DFT results

compound, case, method, remark, result
a-HfO2 (6.7 OH/nm²), "reaction O-H* + HfI4 → O-HfI3* + HI at a full inhibitor layer of butanethiol (bound by BuSH + OH* → C4H9S* + H2O; 3.3 per nm²), less one molecule per cell,, lateral cell area 1.19 nm², under 10 Pa of gas", transition-state theory on optB88-vdW//r2SCAN+rVV10, not checked against measurements; an unconfirmed saddle; one patch of a glass that a learned potential made; the separated products may be too high; with estimated vibrations, "log10 of the net turnover frequency in s⁻¹ at 150 °C, neglecting competing reactions 3.9; log10 of the net turnover frequency in s⁻¹ at 250 °C, neglecting competing reactions 3.9; log10 of the net turnover frequency in s⁻¹ at 350 °C, neglecting competing reactions 3.9"
bare Ru(0001), "reaction [C6H17N2Si]* + Ru(chd)(CO)3 → [C6H17N2Si]Ru(chd)(CO)2* + CO (Ru(chd)(CO)3 = tricarbonyl(1,3-cyclohexadiene)ruthenium) at a full inhibitor layer of bis(dimethylamino)dimethylsilane (bound by SiMe2(NMe2)2 → SiC6H17N2* + ½ H2; 1.9 per nm²), 1.57 nm² cell, gas at 10 Pa", transition-state theory on rev-vdW-DF2//r2SCAN+rVV10, "not checked against measurements; a spectator ligand has slipped on or left its metal; from a constrained structure, not a true saddle; the true top may be higher; with estimated vibrations", "log10 of the net turnover frequency in s⁻¹ at 150 °C, neglecting competing reactions -22.3; log10 of the net turnover frequency in s⁻¹ at 250 °C, neglecting competing reactions -18.8; log10 of the net turnover frequency in s⁻¹ at 350 °C, neglecting competing reactions -16.4"
amorphous Si3N4 with 4.3×10¹⁴ cm⁻² NH2 and 4.3×10¹⁴ cm⁻² NH, "reaction [C4H7O]H* + RuO4 → [C4H7O]ORuO2(OH)* at a full inhibitor layer of butanal (bound by butanal → C4H8O*; 0.9 per nm²), lateral cell area 1.16 nm², under 10 Pa of gas", transition-state theory on HSE06-D3(BJ)//r2SCAN+rVV10, not checked against measurements; its edge-sharing tetrahedra may be unusually reactive; its electronic state is in doubt; one patch of a glass that a learned potential made; the slab has a lower form; with estimated vibrations, "log10 of the net turnover frequency in s⁻¹ at 150 °C, neglecting competing reactions 2.6; log10 of the net turnover frequency in s⁻¹ at 250 °C, neglecting competing reactions 2.4; log10 of the net turnover frequency in s⁻¹ at 350 °C, neglecting competing reactions 2.2"
a-WO3 with 4.1 OH/nm² (W native oxide model), "reaction RuCpEt(CO)2 → Ru(C5H5)Et(CO)* + CO (RuCpEt(CO)2 = dicarbonyl(cyclopentadienyl)(ethyl)ruthenium), lateral cell area 1.46 nm², under 10 Pa of gas", transition-state theory on r2SCAN+rVV10, "this method missed its lab check on sticking probabilities; may be too low, as electrons probably enter the slab's coarsely sampled conduction band; one patch of a glass that a learned potential made; with estimated vibrations", "log10 of the net turnover frequency in s⁻¹ at 150 °C, neglecting competing reactions -15.1; log10 of the net turnover frequency in s⁻¹ at 250 °C, neglecting competing reactions -12.4; log10 of the net turnover frequency in s⁻¹ at 350 °C, neglecting competing reactions -10.6; log10 of the net turnover frequency in s⁻¹ at 450 °C, neglecting competing reactions -9.2"
amorphous Al2O3 with 7.2 OH per nm², "reaction O-H* + SiMe(NMe2)3 → O-SiMe(NMe2)2* + HNMe2 (SiMe(NMe2)3 = tris(dimethylamino)(methyl)silane), 1.11 nm² cell, gas at 10 Pa", transition-state theory on ωB97M-V//r2SCAN+rVV10, r2SCAN+rVV10 missed its lab check on sticking probabilities; a higher saddle may lie on the way; one patch of a glass that a learned potential made; the slab has a lower form, "log10 of the net turnover frequency in s⁻¹ at 150 °C, neglecting competing reactions -1.6; log10 of the net turnover frequency in s⁻¹ at 250 °C, neglecting competing reactions -2.4; log10 of the net turnover frequency in s⁻¹ at 350 °C, neglecting competing reactions -2.9; log10 of the net turnover frequency in s⁻¹ at 450 °C, neglecting competing reactions -3.3"
a-Ta2O5 (4.7 OH/nm²), "reaction O-H* + Ru(tmm)(CO)3 → O-Ru(CO)3(tmm·H)* (Ru(tmm)(CO)3 = tricarbonyl(trimethylenemethane)ruthenium), lateral cell area 1.27 nm², under 10 Pa of gas", transition-state theory on rev-vdW-DF2//r2SCAN+rVV10, "this method missed its lab check on sticking probabilities; a lower path may exist; one patch of a glass that a learned potential made; the product can fall back, so it assumes a further step that takes 1 s; the slab has a lower form", "log10 of the net turnover frequency in s⁻¹ at 150 °C, neglecting competing reactions -7.2; log10 of the net turnover frequency in s⁻¹ at 250 °C, neglecting competing reactions -8.6; log10 of the net turnover frequency in s⁻¹ at 350 °C, neglecting competing reactions -9.5; log10 of the net turnover frequency in s⁻¹ at 450 °C, neglecting competing reactions -10.1"
bare (100) face of TiN, "reaction hexyne → C6H9* + H* (by C-H scission, with the H going to the surface's N; hexyne = 3-hexyne), lateral cell area 1.16 nm², under 10 Pa of gas", transition-state theory on r2SCAN+rVV10, "this method missed its lab check on sticking probabilities; the product can fall back, so it assumes a further step that takes 1 s; with estimated vibrations", "log10 of the net turnover frequency in s⁻¹ at 150 °C, neglecting competing reactions -8.7; log10 of the net turnover frequency in s⁻¹ at 250 °C, neglecting competing reactions -9.5; log10 of the net turnover frequency in s⁻¹ at 350 °C, neglecting competing reactions -10.1; log10 of the net turnover frequency in s⁻¹ at 450 °C, neglecting competing reactions -10.5"
W(110) (clean surface), "reaction Mo(CO)6 → Mo(CO)5* + CO* at a full inhibitor layer of trichloro(propyl)silane (bound by Si(nPr)Cl3 → SiC3H7* + 3 Cl*; 1.3 per nm²), lateral cell area 1.48 nm², under 10 Pa of gas", transition-state theory on optB88-vdW//r2SCAN+rVV10, "not checked against measurements; an unconfirmed saddle; the inhibitors move aside, over an unknown barrier; the product can fall back, so it assumes a further step that takes 1 s; with estimated vibrations", "log10 of the net turnover frequency in s⁻¹ at 150 °C, neglecting competing reactions 2.6; log10 of the net turnover frequency in s⁻¹ at 250 °C, neglecting competing reactions 2.1; log10 of the net turnover frequency in s⁻¹ at 350 °C, neglecting competing reactions 1.8"